crystal & space group & case & functional & remark & result \\
\hline
Y$_2$Pd$_2$BiSb & #160 & using the Y$_2$Ni$_2$BiSb cell parameters & GGA-PBEsol & doubtful: the gap is so narrow that the bands may be inverted & hole effective mass (harmonic mean over directions) 0.208 m_0 \\
Cs$_3$BiSbBr$_9$ & #156 & strained +3.38% in shear between [11$\bar{2}$0] and [1$\bar{1}$00] & GGA-PBEsol & - & hole effective mass (harmonic mean over directions) 1.014 m_0; strain energy 0.720 meV per atom; shear stress 0.183 GPa \\
PbGe$_2$Te$_3$ & #71 & - & r²SCAN & doubtful & hole effective mass (harmonic mean over directions) 0.063 m_0 \\
Hf2ZrS6 & - & sheet, +2% biaxial strain in its plane & GGA-PBE & - & hole effective mass (harmonic mean over directions) 0.259 m_0 \\
CsKSnCl$_6$ & #216 & uniaxial strain ε = -1.6% along [001] & rev-vdW-DF2 & doubtful & hole effective mass (harmonic mean over directions) 1.471 m_0 \\
Ca$_2$YTaF$_{12}$ & #21 & - & GGA-PBEsol & doubtful & hole effective mass (harmonic mean over directions) 4.814 m_0 \\
GaScSi$_2$O$_7$ & #5 & - & r²SCAN & - & hole effective mass (harmonic mean over directions) 2.159 m_0 \\
Ga$_4$TeSe$_3$ & #156 & -0.5% (0001) biaxial strain & PBE+D3(BJ) & - & hole effective mass (harmonic mean over directions) 0.171 m_0; strain energy 0.478 meV per atom; average in-plane stress (σ$_{xx}$ + σ$_{yy}$)/2 (tensile > 0) -0.505 GPa \\
As2O5 & Fdd2 & -2.4% biaxial strain in the (100) plane & GGA-PBEsol & doubtful & hole effective mass (harmonic mean over directions) 3.040 m_0 \\
WMo3O12 & Pm & - & LDA & - & hole effective mass (harmonic mean over directions) 1.687 m_0 \\
rock-salt CsI & - & +3% (001) biaxial strain & PBE+D3(BJ)+SOC & - & hole effective mass (harmonic mean over directions) 1.143 m_0; strain energy 8.103 meV per atom; average in-plane stress (σ$_{xx}$ + σ$_{yy}$)/2 (tensile > 0) 0.689 GPa \\
ilmenite-type MgTiO$_3$ & - & +1% (0001) biaxial strain & GGA-PBE & doubtful & hole effective mass (harmonic mean over directions) 2.232 m_0 \\
ScZnInO4 & R3m & - & GGA-PBEsol & - & hole effective mass (harmonic mean over directions) 1.902 m_0; arithmetic mean of the Voigt and Reuss shear moduli 53.63 GPa; VRH-averaged elastic modulus E 144.3 GPa; single-crystal elastic constant C11 249.2 GPa; single-crystal elastic constant C12 155.3 GPa \\
Ge3Si3N8 & Pm & - & mBJ & doubtful & hole effective mass (harmonic mean over directions) 1.899 m_0 \\
AsB$_3$O$_6$ & #5 & uniaxial strain ε = +3% along [001] & GLLB-SC & doubtful & hole effective mass (harmonic mean over directions) 3.602 m_0 \\
Pb$_2$TiHfO$_6$ & #123 & at a pressure of 4 GPa & GLLB-SC & - & hole effective mass (harmonic mean over directions) 0.520 m_0 \\